First-principles data

Formula  Case  Theory  Remark  Shortest bond length O-Hf [Å]  Longest bond length O-Hf [Å]
HfO₂(1̄11) (monoclinic, fluorinated, F coverage 18.3 nm⁻²)  surface O atom (bonded to 2 Hf; 3.6 Å below the adsorbate-free surface's top heavy atom) beside intact adsorbed SiMe2(NMe2)2, coverage 0.76 per nm²  r²SCAN+rVV10  the surface is metastable, as it has a lower form; a bond of the surface opens  1.89  1.97